Computed values

Formula & Symmetry & Case & Method & Remark & Result \\
\hline
HfZrV4 & F-43m & neutral V vacancy, 24-atom cell & LDA & - & density of states within about 0.4 eV of the Fermi level 1.716 states/eV per atom \\
zirconium niobium nitride ZrNb$_{2}$N & P4/nmm & (100)-oriented surface, 9.8 Å thick film & r²SCAN & - & surface energy 2.41 J/m2 \\
CaRuNiSi2 & I-4m2 & (100) surface, 7.9 Å film & HSE06 & - & work function 4.14 eV \\
Mg-In compound Mg$_{2}$In$_{7}$ & P$\bar{3}$1m & (10$\bar{1}$0)-oriented surface, 10.3 Å thick film & PBEsol & - & surface energy 0.59 J/m2 \\
Cu$_{3}$Sc$_{2}$AlSiSe$_{8}$ & P$\bar{4}$ & - & HSE03 & - & theoretical band gap 2.09 eV \\
LiMgCl$_{2}$Br & P2$_{1}$/m & - & r²SCAN+rVV10 & - & formation energy -2.08 eV/atom \\
Ag3Zn4Al4 & P-1 & (100) surface, 9.4 Å film & HSEsol & - & theoretical band gap 0.00 eV \\
Ti-Nb-Ru compound Ti$_{2}$NbRu$_{3}$ & P4/mmm & - & LDA & - & density of states within about 0.4 eV of the Fermi level 0.604 states/eV per atom \\
Ba2Au3Ga4Ge & C222 & Cd substituting for Ga (site 2 of 3), 1 in 12 & r²SCAN+SOC & - & density of states within about 0.4 eV of the Fermi level 0.468 states/eV per atom \\
Mg$_{4}$Hf$_{2}$Ti$_{2}$P$_{3}$N$_{5}$ & P1 & - & r²SCAN & - & hole mass (harmonic mean over directions) 0.334 m_e \\
Ba-Pd-Ga-Sn compound Ba$_{2}$Pd$_{3}$Ga$_{4}$Sn & C222 & Zn-on-Ga substitution (ZnGa) (site 1 of 3), 1 of 12 replaced & rev-vdW-DF2 & doubtful: it includes the strain energy of another functional's geometry & substitution energy 0.28 eV \\
Ba-Ca compound Ba$_{8}$Ca & I4/mmm & (101)-oriented surface, 11.2 Å thick film & MS-B86bl & - & density of states within about 0.2 eV of the Fermi level 1.877 states/eV per atom \\